First-principles data

triclinic VInTl2Br6 (space group P-1, no. 2)
functional: r²SCAN+U+rVV10
E_f: -0.92 eV atom⁻¹

tetragonal Al2GaZn (space group P4/mmm, no. 123)
functional: r²SCAN
ε_2 at 0.5 eV excluding the intraband (Drude) term: 89
ε_2 at 0.75 eV excluding the intraband (Drude) term: 47
ε_2 at 1 eV excluding the intraband (Drude) term: 22
ε_2 at 1.25 eV excluding the intraband (Drude) term: 23
ε_2 at 1.5 eV excluding the intraband (Drude) term: 36
ε_2 at 2 eV excluding the intraband (Drude) term: 35

monoclinic YHoNBr3 (space group C2/m, no. 12)
functional: r²SCAN+rVV10
Ho 5d electron count per atom (filled states): 1.7
holmium 5d band centre (filled states only, valence band top at zero): -2.42 eV
Y 4d electron count per atom (filled states): 1.5
yttrium 4d band centre (filled states only, valence band top at zero): -2.26 eV
N 2p electron count per atom (filled states): 4.1
nitrogen 2p band centre (filled states only, valence band top at zero): -1.04 eV

tetragonal CoMo4Nb5 (space group P4/mmm, no. 123)
functional: r²SCAN
plasma frequency ω_p: 5.64 eV
r.m.s. Fermi speed: 5.54 ×10⁵ m/s
ρ_0λ product: 9.63 ×10⁻¹⁶ Ω m²
smallest principal plasma frequency: 4.36 eV
ħω_p (max): 6.18 eV
best-axis ρλ: 8.03 ×10⁻¹⁶ Ω m²

trigonal Zr6CN2 (space group P-31m, no. 162)
functional: r²SCAN
net magnetic moment μ: 0.23 μ_B/atom

YNi4As2 (space group R-3m)
functional: r²SCAN
E_f: -0.59 eV atom⁻¹

tetragonal CdP2 (space group I4122, no. 98)
functional: r²SCAN
average atomic basin volume of cadmium from Bader analysis: 21.7 Å³
average atomic basin volume of phosphorus from Bader analysis: 22.8 Å³

Cs4Br3Cl (space group Cmmm)
functional: r²SCAN+rVV10
distance to the convex hull: 44 meV atom⁻¹
E_coh: 3.19 eV atom⁻¹
crystallographic density D_x: 3.67 g/cc

TiRhPdGe (space group I-4m2)
functional: r²SCAN
electric field gradient V_zz at Pd: 3.03 ×10²¹ V/m²
quadrupole asymmetry parameter for palladium: 0.00
size of the Pd NMR quadrupolar coupling C_Q: 48.4 MHz
highest Pd NQR frequency: 14.5 MHz
electric field gradient V_zz at Ge: 7.20 ×10²¹ V/m²
quadrupole asymmetry parameter for germanium: 0.01

Ca2TiPt3Ge4 (space group P-4m2)
functional: r²SCAN
Ca 3d PDOS at E_F (states/eV/Ca atom): 0.20
Ti 3d PDOS at E_F (states/eV/Ti atom): 1.05
Pt 5d PDOS at E_F (states/eV/Pt atom): 0.29
Ge 4s PDOS at E_F (states/eV/Ge atom): 0.055
Ge 4p PDOS at E_F (states/eV/Ge atom): 0.31

monoclinic K2Sb4S7 (space group C2/c, no. 15)
functional: r²SCAN+rVV10
elastic tensor component C11: 34.9 GPa
elastic tensor component C12: 13.8 GPa
elastic tensor component C13: 19.9 GPa
elastic tensor component C22: 38.8 GPa
elastic tensor component C23: 15.4 GPa
elastic tensor component C33: 40.8 GPa

Au5AlSn2 (space group C2/m)
functional: r²SCAN
resistivity–mean free path product along the worst axis: 16.2 ×10⁻¹⁶ Ω m²

C5H5AgClN3O3 (space group P21212)
functional: r²SCAN+rVV10
conduction-band effective mass: 5.40 m_e

tetragonal ZnFeZr2 (space group P4/mmm, no. 123)
functional: r²SCAN
electric field gradient V_zz at Zn: 0.00 ×10²¹ V/m²

monoclinic PdBa4I4 (space group C2/m, no. 12)
functional: r²SCAN+rVV10
E_f: -1.51 eV atom⁻¹

rhombohedral Sn4SbP2 (space group R-3m, no. 166)
functional: r²SCAN+rVV10
N(E_F) including spin-orbit coupling: 0.27 per eV per atom